fluorinated monoclinic ZrO2(001), with 7.5 bridging F per nm², surface O atom (bonded to 2 Zr, and to Si of the adsorbate; level with the adsorbate-free surface's top heavy atom) beside reacted SiMe3Cl (split into C3H9Si (on O) and Cl (on Zr)), coverage 0.93 per nm² by PBEsol ΔSCF on r2SCAN+rVV10 geometries (remark: its lab check passed, but had no case like this; other products may be lower) -> core-level O 1s binding energy (from the vacuum level of the adsorbate-free surface, calibrated to one measured line) 536.82 eV, core-level O 1s binding-energy shift (relative to the substrate's own line) 0.60 eV
interstitial O near the interface of Al2O3 on Ga-terminated GaAs(001), 8.1 Å into the GaAs from interface 2, the lower cation-terminated (001) face of GaAs against Al2O3, bonded to 1 As + 1 Ga at charge 0, bonded to 4 Ga at charge -2 by r²SCAN (remark: one site in one model; shallow levels aren't counted) -> stable charge across the gap of GaAs 0.00 e
2H-MoS2 (space group P63/mmc) with Si replacing 2.08% of the S atoms (7.7×10²⁰ cm⁻³), bulk layered crystal, periodic array of neutral dopants, at the undoped r2SCAN+rVV10 lattice, no spin-orbit coupling by r2SCAN on r2SCAN+rVV10 geometries (remark: not checked against measurements; one dopant per cell can't show mixed charge states) -> number of free carriers per dopant in the host's bands 0.00
product complex for the gas-phase ligand-exchange reaction TaHI4 + SiH4 → TaH2I3 + SiH3I, singlet by PW6B95-D3(BJ)//ωB97X-D3(BJ) (remark: not checked against measurements) -> enthalpy at 298 K relative to the separated reactants 35.4 kJ/mol